Calculated properties

| compound | space group | case | theory | remark | result |
|---|---|---|---|---|---|
| MoRu4Cu | I422 | - | DFT-PBEsol | - | volume 14.0 Å³ per atom |
| FePtNi14 | Amm2 | - | DFT-HSE06 | - | density of states within about 0.4 eV of the Fermi level 0.279 states/eV per atom; spin polarisation near the Fermi level -17.94 %; largest spin moment on one atom 3.374 μB |
| PdGeSe4 | P2/m | - | r2SCAN+D3(BJ) | - | shortest distance from Ge to its first shell of neighbours 2.510 Å; longest distance from Ge to its first shell of neighbours 2.555 Å |
| NiAg2Cu2Ir2 | No. 1 | P1 order with 68% unlike pairs | DFT-PBEsol | - | formation energy 0.32 eV per atom |
| Os9O10 | No. 2 | - | MS0 | - | calculated band gap 0.00 eV |
| Ti2Co3Ni2Al3 | No. 99 | at 2 GPa | DFT-r2SCAN | doubtful | reflectance at 589 nm 43.91 %; refractive index at 589 nm 3.224; extinction coefficient at 589 nm 2.269; refractive index at 193 nm 1.689; extinction coefficient at 193 nm 2.229 |
| ZnCuAl4O8 | F-43m | - | mBEEF | - | density of states within about 0.4 eV of the Fermi level 0.223 states/eV per atom; spin polarisation near the Fermi level -97.57 %; largest spin moment on one atom 0.652 μB |
| YRu3AlSb | No. 187 | - | MGGAC | - | spin polarisation near the Fermi level -25.64 %; largest spin moment on one atom 0.571 μB |